polar o-HfO₂ (110) (bulk Pmn2_1, free-standing slab, 5 cation layers), indexed with a = 3.4 Å, b = 5.1 Å, c = 3.8 Å, clean slab biaxially strained by +1.5%
functional: r2SCAN on r2SCAN+rVV10 geometries
remark: not checked against measurements
γ_surf (mean of both faces, relative to the equally strained crystal): 1.5 J/m2
ΔE vs. unstrained bulk m-phase (P21/c): 585.4 meV per cation
bulk energy difference ΔE (equally strained parent crystal minus unstrained monoclinic P21/c): 137.5 meV per cation
absolute electrostatic potential energy difference between the vacuum regions on either side of the slab: 0.01 eV

free-standing ZrO₂ slab (parent phase: tetragonal P42/nmc, orientation: (100), cation layers: 16), hkl relative to a 3.6 Å × 3.6 Å × 5.2 Å cell, unpassivated
functional: r2SCAN on r2SCAN+rVV10 geometries
remark: not checked against measurements
γ_surf (mean of both faces): 1.4 J/m2
E_rel (reference: bulk monoclinic P21/c): 282.9 meV per cation
E(parent bulk) − E(monoclinic P21/c bulk): 79.8 meV per cation
absolute electrostatic potential energy difference between the vacuum regions on either side of the slab: 0.00 eV

a free-standing (001) film of 10 cation layers cut from α-PbO2-type (Pbcn) GeO2, indexed on a 4.3 × 5.3 × 4.8 Å cell, bare
functional: LDA on r2SCAN+rVV10 geometries
remark: not checked against measurements
γ_surf (mean of both faces): 1.8 J/m2
excess energy over the rutile-type (P42/mnm) bulk crystal: 343.4 meV per cation
E_bulk(parent crystal) − E_bulk(rutile, P42/mnm): 91.3 meV per cation
absolute electrostatic potential energy difference between the vacuum regions on either side of the slab: 0.00 eV

free-standing Hf₀.₅Zr₀.₅O₂ slab (parent phase: polar orthorhombic Pca21, orientation: (110), cation layers: 8), polar c axis, alternating Hf and Zr planes, under +1.5% biaxial strain, clean surfaces
functional: one-shot HSE06 on r2SCAN+rVV10 orbitals and geometries
remark: not checked against measurements
γ_surf (mean of both faces, relative to the equally strained crystal): 1.5 J/m2
ΔE vs. unstrained bulk m-phase (P21/c): 535.8 meV per cation
bulk energy difference ΔE (equally strained parent crystal minus unstrained monoclinic P21/c): 86.3 meV per cation

free-standing (100)-cut slab of Pbca TiO₂ (brookite) containing 6 layers of metal atoms, hkl for a 9.2 × 5.4 × 5.1 Å cell, surface substitution of 1 × (2 N for 3 O) per 28 Å² cell per side
functional: HSE06 on r2SCAN+rVV10 geometries
remark: not checked against measurements
γ_surf (mean of both faces, relative to the crystal and free NH3 and H2O at 0 K): 3.5 J/m2
formation energy from the clean slab per 2 N substituted for 3 O (NH₃ consumed, H₂O released, negative if exothermic): 4.462 eV
absolute electrostatic potential energy difference between the vacuum regions on either side of the slab: 0.00 eV
ionisation energy minus that of the adsorbate-free film (taken from the bulk valence band edge, mean of both sides): -1.41 eV

Si₂Ti (space group Fddd), (110) facet, outer planes as cut: Ti2/Si2/Si2/Ti2 at depths of 0.0/0.7/1.4/2.1 Å, axes: 4.8 × 8.3 × 8.5 Å
functional: RPBE//rev-vdW-DF2
remark: not checked against measurements
γ_surf (at mid-range chemical potentials): 2.4 J/m2

freestanding (001)-oriented film of θ-phase Al₂O₃ (C2/m, 6 cation layers thick), indexed on a 11.8 × 2.9 × 5.6 Å cell, 2×1 cell, with 1 × (O replaced by 2 F) on each face per 34 Å² cell
functional: PBEsol on r2SCAN+rVV10 geometries
remark: not checked against measurements
γ_surf (mean of both faces, relative to the crystal and free HF and H2O at 0 K): 0.8 J/m2
energy relative to the bulk α (corundum, R-3c) phase and free HF and H2O at 0 K: 236.9 meV per cation
energy of the crystal that it was cut from relative to the bulk α (corundum, R-3c) phase: 94.7 meV per cation
E_sub per substitution of 2 F for one O on the pristine slab, using HF and producing H₂O (negative when energetically favoured): -3.311 eV
absolute electrostatic potential energy difference between the vacuum regions on either side of the slab: 0.00 eV

AlNi (space group Pm3̄m), (210) facet, outer planes as cut: Ni/Al/Ni/Al at depths of 0.0/0.6/1.3/1.9 Å
functional: optB88-vdW//rev-vdW-DF2
remark: not checked against measurements
γ_surf (at mid-range chemical potentials): 2.2 J/m2

free-standing β-Ga₂O₃ (001) slab (C2/m phase) with 6 cation layers, orientation referred to a 12.2 Å × 3.0 Å × 5.8 Å cell, 2×1 periodic cell, after adsorption of 4 H₂O per 37 Å² on each face
functional: one-shot HSE06 on r2SCAN+rVV10 orbitals and geometries
remark: the same calculation in r2SCAN+rVV10 missed its lab check
γ_surf (mean of both faces, relative to the crystal and free H2O at 0 K): -0.7 J/m2
mean H₂O uptake energy per molecule, relative to the adsorbate-free film (negative if downhill): -1.244 eV

Si₂Zr (space group Cmcm), (111) facet, outer planes as cut: Si/Si2/Si/Zr at depths of 0.0/0.8/1.6/1.7 Å, axes: 3.7 × 14.8 × 3.7 Å
functional: r2SCAN+rVV10//rev-vdW-DF2
remark: not checked against measurements
γ_surf (at mid-range chemical potentials): 2.3 J/m2

Al₃Zr (space group I4/mmm), (101) facet, outer planes as cut: Al/Zr/Al/Al at depths of 0.0/0.5/1.0/1.5 Å, axes: 4.0 × 4.0 × 17.3 Å
functional: r2SCAN+rVV10//rev-vdW-DF2
remark: not checked against measurements
γ_surf (at mid-range chemical potentials): 2.0 J/m2

NiSi2, (112) surface, fluorite structure, unreconstructed, terrace ending in a whole Si-Ni-Si layer, vicinal to (111), third lowest-energy edge termination in PBEsol at midway chemical potentials, whose least coordinated atom is Ni with 4 neighbours, with 1 fewer Si atom per period than the crystal and its terraces would have
functional: RPBE on rescaled PBEsol geometries
remark: not checked against measurements
γ_surf (chemical potentials midway between the pure elements' limits): 1.1 J/m2